## CaLaIrZn in Amm2
r2SCAN results
elastic constant (C11): 109 GPa
elastic constant (C12): 50.2 GPa
elastic constant (C13): 46.3 GPa
elastic constant (C22): 93.6 GPa
elastic constant (C23): 37.7 GPa
elastic constant (C33): 79.9 GPa

## YPd2Cu3 in P6/mmm
r2SCAN results
remark: metallic, and in good metals electrons carry most of the heat
bulk over shear modulus: 2.55
longitudinal sound speed: 4.88 km/s
transverse sound speed: 2.48 km/s
mean sound speed: 2.78 km/s
Debye temperature: 330 K
minimum lattice thermal conductivity: 0.87 W/(m K)

## Au<sub>4</sub>Mg<sub>6</sub>Sr in P-6m2
r2SCAN results
width of hyperbolic range: 0.00 eV
mean interband ε2 from 800 to 2500 nm: 51

## Y4NiAl12 in Im-3m
r2SCAN results
formation energy: -0.51 eV per atom

## BiAtCl<sub>2</sub> in C2/m
r²SCAN+rVV10 results
nearest neighbours (Bi–Cl): 2.72 Å
nearest neighbours (Bi–At): 3.13 Å

## PtInGe in R-3m
r2SCAN results
plasma frequency: 6.47 eV
rms Fermi velocity: 10.0 ×10⁵ m/s
resistivity times mean free path: 12.2 ×10⁻¹⁶ Ω m²
lowest plasma frequency: 6.38 eV
highest plasma frequency: 6.51 eV
resistivity times mean free path along best axis: 11.9 ×10⁻¹⁶ Ω m²

## InAu<sub>2</sub>RhBa<sub>6</sub> in R3
r2SCAN results
nearest neighbours (Au–In): 2.84 Å
nearest neighbours (Ba–Rh): 3.02 Å
nearest neighbours (Rh–Au): 3.20 Å

## ZnCa<sub>2</sub>SbAs in P2<sub>1</sub>/m
r²SCAN+rVV10 results
mean electron effective mass: 0.66 electron masses

## MnZr<sub>2</sub>Mg in P4/mmm
r2SCAN results
interband ε2 (3 eV): 11
interband ε2 (5 eV): 6.9

## CH<sub>6</sub>N<sub>2</sub>OS in P2<sub>1</sub>/c
r²SCAN+rVV10 results
mean Bader charge (C): 1.00 e
mean Bader charge (H): 0.52 e
mean Bader charge (O): -1.24 e
mean Bader charge (N): -1.32 e
mean Bader charge (S): -0.24 e

## SrLaAsTe in R3m
r²SCAN+rVV10 results
volume: 33.1 Å³ per atom

## Ca6AgIn in I4/mmm
r2SCAN results
bulk modulus: 24 GPa

## AgTiB in R3m
r2SCAN results
states at the Fermi level: 0.45 per eV per atom

## PtCuBiSe<sub>3</sub> in P2<sub>1</sub>2<sub>1</sub>2<sub>1</sub>
r2SCAN results
r2SCAN gap without the coupling: 0.46 eV

## Cu<sub>3</sub>Y<sub>2</sub>RbS<sub>5</sub> in Cmcm
HSE06 results
computed least direct gap: 2.49 eV
computed band gap with spin-orbit coupling: 2.46 eV

## YbSb2S4 in Pnma, #62
r2SCAN results
formation energy: -0.87 eV per atom

## francium bismuth oxide (FrBiO2) in C2/c, #15
r²SCAN+rVV10 results
mean Bader basin volume (Fr): 38.5 Å³
mean Bader basin volume (Bi): 26.7 Å³
mean Bader basin volume (O): 17.0 Å³

## CaSiN<sub>2</sub> in Pbca
r2SCAN results
electron mass (along c): 1.6 m_e
electron mass (along a): 1.8 m_e
electron mass (along b): 4.5 m_e

## C<sub>14</sub>H<sub>21</sub>NO<sub>3</sub>Si in P-1
HSE06 results
computed band gap: 3.31 eV

## MnZrO4 in P2/c
HSE06 results
sizes of the largest moments within atomic spheres (Mn): 2.55 μB

## Ga<sub>4</sub>SiSe<sub>7</sub> in Pc
r²SCAN+rVV10 results
electrons per atom (filled shells, Ga 4s): 1.0
band centre from the valence band top (filled shells, Ga 4s): -7.31 eV
electrons per atom (filled shells, Ga 4p): 1.7
electrons per atom (filled shells, Si 3p): 2.0
electrons per atom (filled shells, Se 4p): 4.4
band centre from the valence band top (filled shells, Se 4p): -2.75 eV

## Er2Os3Ga10 in P4/mbm
r2SCAN results
colour CIELAB (L*): 74
colour CIELAB (a*): 0.00
colour CIELAB (b*): 0.00
colour CIELAB (C*): 1

## Sr2Zn4Ga3Ge in P-4m2
r2SCAN results
width of hyperbolic range: 0.00 eV
mean interband ε2 from 800 to 2500 nm: 28

## CeCaLiCl<sub>6</sub> in P-31c
HSE06 results
computed band gap: 4.81 eV

## SnIrTm in P-62m
r2SCAN results
nearest neighbours (Ir–Sn): 2.74 Å
nearest neighbours (Tm–Ir): 2.97 Å

## Cu2Zn7Ga2 in C2/m
r2SCAN results
remark: elastically unstable
elastic constant (C44): -4.6 GPa
elastic constant (C55): 30.5 GPa
elastic constant (C66): 1.2 GPa
elastic constant (C15): -3.9 GPa
elastic constant (C25): -8.5 GPa
elastic constant (C35): -1.8 GPa

## Hf<sub>3</sub>Sr<sub>4</sub>O<sub>10</sub> in Cmce
r2SCAN results
hole mass (along b): 4.2 m_e
hole mass (along c): 4.3 m_e
hole mass (along a): 4.7 m_e

## Cs2PtI6 in Fm-3m
r²SCAN+rVV10 results
nearest neighbours (Pt–I): 2.69 Å
nearest neighbours (Cs–I): 4.01 Å

## NaSbBr4 in C2
r²SCAN+rVV10 results
electron mass (along b): 0.32 m_e
electron mass (at 4° from c): 2.2 m_e
electron mass (at 4° from the normal to the bc plane): 26 m_e

## C<sub>10</sub>H<sub>18</sub>N<sub>2</sub>O<sub>3</sub> in P2<sub>1</sub>
r²SCAN+rVV10 shifted to the HSE06 gap results
refractive index at 589 nm (at 5° from a): 1.58
refractive index at 589 nm (nearly perpendicular to the ab plane): 1.59
refractive index at 589 nm (along b): 1.60

## C3H5KN4O3S in P21/c
r²SCAN+rVV10 results
energy above hull: 245 meV/atom
cohesive energy: 4.41 eV/atom
density: 1.93 g/cm³

## ZnRu<sub>2</sub>La<sub>6</sub> in C2/m
r2SCAN results
plasma frequency: 2.24 eV
rms Fermi velocity: 2.60 ×10⁵ m/s
resistivity times mean free path: 28.3 ×10⁻¹⁶ Ω m²
lowest plasma frequency: 1.76 eV
highest plasma frequency: 2.59 eV
resistivity times mean free path along best axis: 22.2 ×10⁻¹⁶ Ω m²